formula; space group; method; field gradient Vzz (Li) [×10²¹ V/m²]; field gradient's asymmetry (Li); quadrupole coupling size (Li) [MHz]; highest NQR line (Li) [MHz]; field gradient Vzz (Ca) [×10²¹ V/m²]; field gradient's asymmetry (Ca)
Li2CaRuCl8; P-1; r2SCAN+rVV10; 0.057; 0.86; 0.055; 0.031; 3.11; 0.62